Ca and Zr co-doped wurtzite GaN (16.7% and 16.7% of cation sites, respectively), no applied stress, one quasirandom Ga₃₂Ca₈Zr₈N₄₈ supercell, single-domain homogeneous reversal by way of the h-BN-type structure by r2SCAN+rVV10 (remark: this method missed its lab check; real films switch at far lower fields) -> intrinsic coercive field from the path's steepest slope (forward) 21.8 MV/cm, intrinsic coercive field from the path's steepest slope (backward) 22.2 MV/cm
NH₃/Mo(110) adsorption system by rev-vdW-DF2 -> zero-point energy change on adsorption 0.09 eV, net Bader charge on the adsorbate 0.06 e, work function change on adsorption (one adsorbate per 1.12 nm²) -0.71 eV, highest harmonic wavenumber of the adsorbate 3430 cm-1